monoclinic AgAlP₂S₆ in C2, 300 K by r²SCAN+rVV10 → cubic anharmonic force as a percentage of the harmonic force at classical thermal displacements 16, 100 × τ_4ph⁻¹/τ_total⁻¹ for heat-carrying modes 24, coherence contribution to lattice thermal conductivity in percent 18
LuV2O6 in P-1, at 300 K by r²SCAN+U → cubic anharmonic force as a percentage of the harmonic force at classical thermal displacements 15, 100 × τ_4ph⁻¹/τ_total⁻¹ for heat-carrying modes 6, coherence contribution to lattice thermal conductivity in percent 10
α-OsP₄ in P2₁/c, 300 K by r2SCAN → cubic anharmonic force as a percentage of the harmonic force at classical thermal displacements 11, 100 × τ_4ph⁻¹/τ_total⁻¹ for heat-carrying modes 2, coherence contribution to lattice thermal conductivity in percent 1
tetragonal Ba₂BrInO₃ in P4/nmm, 300 K by r2SCAN → cubic anharmonic force as a percentage of the harmonic force at classical thermal displacements 18, 100 × τ_4ph⁻¹/τ_total⁻¹ for heat-carrying modes 21, coherence contribution to lattice thermal conductivity in percent 15
rhombohedral MnNi₂O₂₄P₆Ti₃ in R3, 300 K by r²SCAN+U → cubic anharmonic force as a percentage of the harmonic force at classical thermal displacements 13, 100 × τ_4ph⁻¹/τ_total⁻¹ for heat-carrying modes 19, coherence contribution to lattice thermal conductivity in percent 31
Fe2GeS4 in Pnma, at 300 K by r2SCAN → cubic anharmonic force as a percentage of the harmonic force at classical thermal displacements 19, 100 × τ_4ph⁻¹/τ_total⁻¹ for heat-carrying modes 7, coherence contribution to lattice thermal conductivity in percent 12
triclinic Cu₂O₄Pd in P1̄, 600 K by r2SCAN → cubic anharmonic force as a percentage of the harmonic force at classical thermal displacements 23, 100 × τ_4ph⁻¹/τ_total⁻¹ for heat-carrying modes 11, coherence contribution to lattice thermal conductivity in percent 5
Ti7VN8 in Fm-3m, at 600 K by r2SCAN → cubic anharmonic force as a percentage of the harmonic force at classical thermal displacements 18, 100 × τ_4ph⁻¹/τ_total⁻¹ for heat-carrying modes 34
tetragonal FeO₆SbTi in P4₂nm, 600 K by r²SCAN+U → cubic anharmonic force as a percentage of the harmonic force at classical thermal displacements 20, 100 × τ_4ph⁻¹/τ_total⁻¹ for heat-carrying modes 7, coherence contribution to lattice thermal conductivity in percent 14
ZnCo2S4 in Fd-3m, at 600 K by r2SCAN → cubic anharmonic force as a percentage of the harmonic force at classical thermal displacements 19, 100 × τ_4ph⁻¹/τ_total⁻¹ for heat-carrying modes 9, coherence contribution to lattice thermal conductivity in percent 3
rhombohedral NiO₃Pt in R3̄, 600 K by r²SCAN+U → cubic anharmonic force as a percentage of the harmonic force at classical thermal displacements 17, 100 × τ_4ph⁻¹/τ_total⁻¹ for heat-carrying modes 9, coherence contribution to lattice thermal conductivity in percent 2
CuMnSnS4 in Imma, at 600 K by r2SCAN → cubic anharmonic force as a percentage of the harmonic force at classical thermal displacements 28, 100 × τ_4ph⁻¹/τ_total⁻¹ for heat-carrying modes 13, coherence contribution to lattice thermal conductivity in percent 12
K2S3 in Cmc21, at 300 K by r²SCAN+rVV10 → cubic anharmonic force as a percentage of the harmonic force at classical thermal displacements 25, 100 × τ_4ph⁻¹/τ_total⁻¹ for heat-carrying modes 12, coherence contribution to lattice thermal conductivity in percent 15
orthorhombic Al₂SSe₂ in Imm2, 300 K by r²SCAN+rVV10 → cubic anharmonic force as a percentage of the harmonic force at classical thermal displacements 17, 100 × τ_4ph⁻¹/τ_total⁻¹ for heat-carrying modes 11, coherence contribution to lattice thermal conductivity in percent 0.00
TlLuSe2 in R-3m, at 600 K by r²SCAN+rVV10 → cubic anharmonic force as a percentage of the harmonic force at classical thermal displacements 29, 100 × τ_4ph⁻¹/τ_total⁻¹ for heat-carrying modes 32, coherence contribution to lattice thermal conductivity in percent 14
CaCuMg14O16 in Pmmm, at 300 K by r2SCAN → cubic anharmonic force as a percentage of the harmonic force at classical thermal displacements 12, 100 × τ_4ph⁻¹/τ_total⁻¹ for heat-carrying modes 5